{"formula": "Cd3Zn2Se3Te2", "sg": "Cm, no. 8", "xc": "HSE06 hybrid DFT", "theoretical band gap E_g [eV]": 1.34}